Simulation summary

hydroxylated α-Al₂O₃(0001) slab carrying 15.3 bridging OH groups per square nanometer of surface, C atom (in a molecule with no bond to the surface; bonded to H, 2 C and Co; one of 5 alike) of intact adsorbed CoCp(CO)2, at a coverage of 0.73/nm²
functional: r2SCAN on r2SCAN+rVV10 geometries
Bader charge of C (ground state): 0.01 e
Bader charge of C (with the core hole, counting its charge): -1.25 e
adsorbate's gain of Bader electrons with the core hole (which overstates the charge transfer): 0.07
range of the initial-state C 1s shifts over the like atoms (highest less lowest): 0.40 eV

Si(100)-(2×1), with one H on each dimer atom, C atom (in C5HCuF6O2; bonded to 3 F and C; one of 2 alike) of the adsorbed product of the step Si-H* + Cu(hfac)2 → Si-Cu(hfac)* + Hhfac, coverage 0.85 per nm²
functional: r2SCAN on r2SCAN+rVV10 geometries
remark: the product may have lower forms
Bader charge of C (ground state): 1.85 e
Bader charge of C (with the core hole, counting its charge): 0.89 e
adsorbate's gain of Bader electrons with the core hole (which overstates the charge transfer): 0.18
range of the initial-state C 1s shifts over the like atoms (highest less lowest): 0.10 eV

clean monoclinic HfO₂(1̄11) surface, C atom (bonded to O and W; one of 5 alike) of intact adsorbed W(CO)6, at a coverage of 0.76/nm²
functional: r2SCAN on r2SCAN+rVV10 geometries
Bader charge of C (ground state): 0.92 e
Bader charge of C (with the core hole, counting its charge): 0.38 e
adsorbate's gain of Bader electrons with the core hole (which overstates the charge transfer): 0.16
range of the initial-state C 1s shifts over the like atoms (highest less lowest): 0.51 eV

pristine β-Si₃N₄(101̄0), C atom (in C2H3O2; bonded to 3 H and C) of reacted acetic acid (split into C2H3O2 (on Si) and H (on N)), at a coverage of 0.76/nm²
functional: r2SCAN on r2SCAN+rVV10 geometries
remark: other products may be lower; less sure, as electrons probably drifted into a level that the hole pulls down
Bader charge of C (with the core hole, counting its charge): -1.11 e
adsorbate's gain of Bader electrons with the core hole (which overstates the charge transfer): 0.23

clean C54 TiSi₂(001) surface, C atom (bonded to H and C, and to Si and Ti of the surface; one of 2 alike) of intact adsorbed C2H2, at a coverage of 0.64/nm²
functional: r2SCAN on r2SCAN+rVV10 geometries
remark: the thin slab distorts; the surface is metastable, as it has a lower form
Bader charge of C (ground state): -0.91 e
Bader charge of C (with the core hole, counting its charge): -1.57 e
adsorbate's gain of Bader electrons with the core hole (which overstates the charge transfer): 0.79

bare Si₀.₅Ge₀.₅(100) in the p(2×2) buckled-dimer reconstruction, C atom (bonded to 2 F and C, and to Ge of the surface) of intact adsorbed hexafluorobutadiene, at a coverage of 0.82/nm²
functional: r2SCAN on r2SCAN+rVV10 geometries
remark: one random arrangement of the alloy
Bader charge of C (ground state): 0.94 e
Bader charge of C (with the core hole, counting its charge): 0.16 e
adsorbate's gain of Bader electrons with the core hole (which overstates the charge transfer): 0.49

titanium(III) nitride [Fm3̄m, No. 225], (100) cleavage with C replacing N atoms at the fracture plane, C sheet, 2.79 per nm² or 1 per 4 primitive cells of the plane, charge-balanced cell, cut between atomic planes 2.12 Å apart, Ti and N outermost on either side, C still inside the crystal prior to cleavage
functional: DFT-r2SCAN
Bader charge of C: -1.96 e
shortest C-Ti distance: 2.098 Å
expansion normal to the sheet: 0.06 Å

hydroxylated m-ZrO₂(1̄11) at a bridging OH coverage of 4.5 nm⁻², C atom (bonded to 3 H and C) of intact adsorbed Pt(MeCp)Me3, at a coverage of 0.75/nm²
functional: r2SCAN on r2SCAN+rVV10 geometries
Bader charge of C (ground state): -0.03 e
Bader charge of C (with the core hole, counting its charge): -1.13 e
adsorbate's gain of Bader electrons with the core hole (which overstates the charge transfer): 0.07

(101)-oriented α-cristobalite SiO₂ with a single-silanol surface concentration of 4.9 × 10¹⁴ cm⁻², C atom (bonded to 3 H and C; one of 10 alike) of intact adsorbed Sr(C5Me5)2, at a coverage of 0.61/nm²
functional: r2SCAN on r2SCAN+rVV10 geometries
remark: at best metastable, as a reacted form is lower
Bader charge of C (ground state): 0.01 e
Bader charge of C (with the core hole, counting its charge): -1.14 e
adsorbate's gain of Bader electrons with the core hole (which overstates the charge transfer): 0.05
range of the initial-state C 1s shifts over the like atoms (highest less lowest): 0.60 eV

bare h-La₂O₃(0001), C atom (in C2H5S; bonded to 3 H and C) of reacted EtSH (split into C2H5S (on La) and H (on O)), at a coverage of 0.83/nm²
functional: r2SCAN on r2SCAN+rVV10 geometries
remark: other products may be lower; a little less sure, as it converged slowly
Bader charge of C (with the core hole, counting its charge): -1.10 e
adsorbate's gain of Bader electrons with the core hole (which overstates the charge transfer): 0.14

pristine iridium (111) substrate, C atom (in C10H9Co2O4; bonded to 3 H and C; one of 3 alike) of reacted dicobalt hexacarbonyl tert-butylacetylene (split into C10H9Co2O4 (on Ir), 2 × CO (on Ir) and H (on Ir)), at a coverage of 0.63/nm²
functional: r2SCAN on r2SCAN+rVV10 geometries
remark: other products may be lower
Bader charge of C (ground state): -0.01 e
range of the initial-state C 1s shifts over the like atoms (highest less lowest): 0.09 eV

AlN(0001) with 3/4 ML of F (1 ML = one per top-layer Al atom), C atom (bonded to O and 2 C; one of 2 alike) of intact adsorbed acetylacetone (enol), at a coverage of 1.00/nm²
functional: r2SCAN on r2SCAN+rVV10 geometries
remark: the slab has an unscreened polarization field; a bond of the surface opens; less sure, as electrons probably drifted into a level that the hole pulls down
Bader charge of C (with the core hole, counting its charge): -0.26 e
adsorbate's gain of Bader electrons with the core hole (which overstates the charge transfer): 0.20

clean GaAs(110), C atom (bonded to H, 2 C and Zr; one of 5 alike) of intact adsorbed ZrCp(NMe2)3, at a coverage of 0.74/nm²
functional: r2SCAN on r2SCAN+rVV10 geometries
Bader charge of C (ground state): -0.21 e
Bader charge of C (with the core hole, counting its charge): -1.30 e
adsorbate's gain of Bader electrons with the core hole (which overstates the charge transfer): 0.14
range of the initial-state C 1s shifts over the like atoms (highest less lowest): 0.10 eV

pristine copper (111) substrate, C atom (in C2H6Al; bonded to 3 H and Al; one of 2 alike) of the adsorbed product of the step AlHMe2 → AlMe2* + H*, at a coverage of 1.14/nm²
functional: r2SCAN on r2SCAN+rVV10 geometries
remark: the product may have lower forms
Bader charge of C (ground state): -0.75 e
Bader charge of C (with the core hole, counting its charge): -1.38 e
adsorbate's gain of Bader electrons with the core hole (which overstates the charge transfer): 0.51
range of the initial-state C 1s shifts over the like atoms (highest less lowest): 0.10 eV

hydroxylated anatase TiO₂(001) surface (4.7 terminal OH/nm²), C atom (in C3H6O; bonded to O and 2 C, and to O of the surface) of reacted acetone (turned into C3H7O2 (with OH from the slab, on Ti)), at a coverage of 0.78/nm²
functional: r2SCAN on r2SCAN+rVV10 geometries
remark: the real surface's full reconstruction is left out; other products may be lower
Bader charge of C (ground state): 0.98 e
Bader charge of C (with the core hole, counting its charge): -0.08 e
adsorbate's gain of Bader electrons with the core hole (which overstates the charge transfer): 0.68

pristine tungsten (110) substrate, C atom (in C5H5Co; bonded to H, 2 C and Co; one of 5 alike) of the adsorbed product of the step CoCp2 → Co(C5H5)* + C5H5*, at a coverage of 0.88/nm²
functional: r2SCAN on r2SCAN+rVV10 geometries
remark: the product may have lower forms
Bader charge of C (ground state): -0.16 e
Bader charge of C (with the core hole, counting its charge): -1.25 e
adsorbate's gain of Bader electrons with the core hole (which overstates the charge transfer): 0.78
range of the initial-state C 1s shifts over the like atoms (highest less lowest): 0.10 eV

fluorinated wurtzite ZnO(10-10), with 11.9 F per nm², C atom (bonded to 3 H and C) of intact adsorbed acetic acid, coverage 0.75 per nm²
functional: r2SCAN on r2SCAN+rVV10 geometries
remark: the surface is metastable, as it has a lower form
Bader charge of C (ground state): 0.04 e
Bader charge of C (with the core hole, counting its charge): -1.11 e
adsorbate's gain of Bader electrons with the core hole (which overstates the charge transfer): 0.13

monoclinic HfO₂(010) between platinum(111) electrodes, added C atom (bonded to 3 Pt at 1.98 to 2.06 Å and 2 Hf at 2.38 to 2.66 Å; 1.3 Å outside the electrode's outer plane) at C on O's site (1.3 Å outside the electrode's outer plane) in a stack
functional: DFT-r2SCAN
remark: one small model of the interface; atoms move off their sites
Bader charge of C (ground state): -0.72 e

adsorbate-free Ge(100) with buckled Ge-Ge dimers in a p(2×2) arrangement, C atom (in C6H14N; bonded to 3 H and C; one of 4 alike) of the adsorbed product of the step SiH3(NiPr2) → SiH3* + NiPr2*, at a coverage of 0.78/nm²
functional: r2SCAN on r2SCAN+rVV10 geometries
remark: the product may have lower forms
Bader charge of C (ground state): 0.10 e
Bader charge of C (with the core hole, counting its charge): -1.12 e
adsorbate's gain of Bader electrons with the core hole (which overstates the charge transfer): 0.15
range of the initial-state C 1s shifts over the like atoms (highest less lowest): 0.20 eV

pristine (010) facet of Pnma NiSi (smallest lattice constant b), C atom (bonded to O and Cr, and to Si and Ni of the surface) of intact adsorbed Cr(CO)6, at a coverage of 0.89/nm²
functional: r2SCAN on r2SCAN+rVV10 geometries
remark: the thin slab distorts; the surface is metastable, as it has a lower form; at best metastable, as a reacted form is lower
Bader charge of C (ground state): -0.39 e
Bader charge of C (with the core hole, counting its charge): -0.83 e
adsorbate's gain of Bader electrons with the core hole (which overstates the charge transfer): 1.00